We ran r²SCAN on MgNd2CoCd (P4/mmm) (remark: doubtful: the cell isn't fully relaxed) and found that its heat of formation is -0.11 eV/atom.
We ran r²SCAN on tetragonal Li-Ag compound Li4Ag (I4/m) and found that its heat of formation is -0.10 eV/atom.
When triclinic Zn2SiGeP2Sb2 (P1) (m/n superlattice, m = 1, n = 1) is calculated with DFT-LDA (remark: doubtful: it includes the strain energy of another functional's geometry), the heat of formation is -0.07 eV/atom.
We ran r²SCAN-L on tetragonal ZrNi2SiGe (I4mm) (m/n superlattice, m = 3, n = 3) (remark: doubtful: it includes the strain energy of another functional's geometry) and found that its heat of formation is -0.64 eV/atom.
When tetragonal Mn-Fe compound Mn4Fe (I4/m) is calculated with SevenNet-l3i5 (machine-learned potential) (remark: doubtful: it relaxed to a cell whose proportions differ from the given one's by over 8%), the heat of formation is 0.04 eV/atom.
When tetragonal Au3GaTe4 (gold gallium telluride) (I-42m) is calculated with PET-OMat-S (machine-learned potential), the heat of formation is -0.16 eV/atom.
We ran GGA-PBEsol on tetragonal Sr2Ag2Pd2ZnGe3 (P-4m2) (m/n superlattice, m = 1, n = 1) and found that its heat of formation is -0.52 eV/atom.
When V3Ru (Cmcm) is calculated with PET-OMAD-S (machine-learned potential), the heat of formation is -0.29 eV/atom.
When monoclinic K2Au4AsP (Pc) (m/n superlattice, m = 2, n = 2) is calculated with PET-OMat-S (machine-learned potential) (remark: doubtful: it relaxed to a cell whose proportions differ from the given one's by over 8%), the heat of formation is -0.38 eV/atom.
We ran HSE on WC-type tantalum carbide (remark: doubtful: it includes the strain energy of another functional's geometry) and found that its heat of formation is -0.25 eV/atom. Experimentally, TaC (Fm-3m) has a formation enthalpy of -35 kcal/mol (298 K).
When YPtPdIn (P63mc) is calculated with r²SCAN, the heat of formation is -1.00 eV/atom.
We ran PET-OMat-S (machine-learned potential) on orthorhombic Y-Rh-In compound YRhIn2 (Cmcm) and found that its heat of formation is -0.63 eV/atom.
When tetragonal Cu-Pd-Au-Sn compound Cu2PdAuSn2 (I4mm) (m/n superlattice, m = 1, n = 1) is calculated with MACE-MPA-0 (machine-learned potential), the heat of formation is -0.18 eV/atom.
We ran WC on rhombohedral Ta-Nb-Mo-W compound Ta4Nb2Mo3W3 (R-3m) (m/n superlattice, m = 1, n = 1) (remark: doubtful: it includes the strain energy of another functional's geometry) and found that its heat of formation is 0.07 eV/atom.
When orthorhombic Li2Au2SeS (Amm2) (m/n superlattice, m = 1, n = 1) is calculated with HSE, the heat of formation is -0.74 eV/atom.
When PtSn4-type IrSn4 is calculated with GGA-PBEsol, the heat of formation is -0.24 eV/atom.
We ran SevenNet-0 (machine-learned potential) on hexagonal Ti-V-Cr compound Ti10VCr (P-62m) (m/n superlattice, m = 2, n = 2) and found that its heat of formation is 0.02 eV/atom.
We ran PET-OMat-S (machine-learned potential) on anti-NiAs-type niobium nitride and found that its heat of formation is -1.07 eV/atom. When NbN (phase not stated) is measured, the formation enthalpy is -59 kcal/mol (298 K).
When monoclinic CaLaCu2Si2Ge2 (Cm) (m/n superlattice, m = 2, n = 2) is calculated with r²SCAN, the heat of formation is -0.54 eV/atom.
When InAl2PSb2 (Imm2) is calculated with rSCAN (remark: doubtful: it includes the strain energy of another functional's geometry), the heat of formation is -0.37 eV/atom.
When orthorhombic CdZn2SeTe2 (C222) is calculated with GGA-PBEsol, the heat of formation is -0.33 eV/atom.
We ran rev-vdW-DF2 on hexagonal Y-Ni compound YNi (P6_3/mmc) (remark: doubtful: it includes the strain energy of another functional's geometry) and found that its heat of formation is -0.39 eV/atom.
When cubic Ru-Ni-Al compound Ru2NiAl (Fm-3m) is calculated with r²SCAN (remark: doubtful: it includes the strain energy of another functional's geometry), the heat of formation is -0.19 eV/atom.
When NbAs2 (C2/m) is calculated with MACE-MPA-0 (machine-learned potential), the heat of formation is -0.55 eV/atom.
When cubic Cu4InSb (copper indium antimonide) (F-43m) is calculated with r²SCAN, the heat of formation is 0.09 eV/atom.
We ran RPA@PBEsol on hexagonal Co-Pt-Ni compound CoPtNi (P-6m2) (remark: doubtful: it includes the strain energy of another functional's geometry) and found that its heat of formation is -0.07 eV/atom.
We ran HSE on AuCuCoSn (Pmmm) and found that its heat of formation is 0.22 eV/atom.
We ran HSE on La2MgPb (Fm-3m) and found that its heat of formation is -0.48 eV/atom.
We ran GGA-PBEsol on HfTiAg2 (P21/m) (4 + 4 superlattice) and found that its heat of formation is -0.11 eV/atom.
When rhombohedral BaSrPb2Br2 (barium strontium lead bromide) (R-3m) (m/n superlattice, m = 2, n = 2) is calculated with HSE (remark: doubtful: it includes the strain energy of another functional's geometry), the heat of formation is -1.40 eV/atom.
When tetragonal Ba6SnGeO2 (P4/mmm) (m/n superlattice, m = 1, n = 1) is calculated with LAK (remark: doubtful: it includes the strain energy of another functional's geometry), the heat of formation is -1.48 eV/atom.
When Ag2AlInSe4 (Pm) (1 + 1 superlattice) is calculated with LAK (remark: doubtful: it includes the strain energy of another functional's geometry), the heat of formation is -0.57 eV/atom.